VWO5 (space group #107), at the lattice parameters of HfWO5 by PBEsol → net magnetization 0.1 μB/atom
Ce2LaO3 (space group #164) by SevenNet-0 (machine-learned potential) → lowest optical phonon frequency at Γ (imaginary shown as negative) 85.89 cm^-1
RuRh (space group #12), ε_biax = -1.6% in the (100) plane by PET-MAD-S 1.6 (machine-learned potential) → strain energy 13.78 meV/atom, mean in-plane stress (negative in compression) -10.41 GPa
LaLuAl2O6 (space group #121) by r2SCAN → V/N 10 Å3/atom